Simulation summary

| compound | system | method | remark | net Ir growth per cycle (300 °C) [atoms/nm²] |
|---|---|---|---|---|
| thermal ALD of Ir on Ir(111) from Ir(cod)Cp, then O3, then H2 | doses: 10 Pa for 2 s then 100 Pa for 10 s then 100 Pa for 10 s, with 5 s purges, cod: 1,5-cyclooctadiene | a mean-field microkinetic model on optB88-vdW//rev-vdW-DF2 (worse than guessing on published processes) | this model missed its lab check; the model has no sink for the precursor's carbon, so any that stays limits growth; self-limited growth | 0.95 |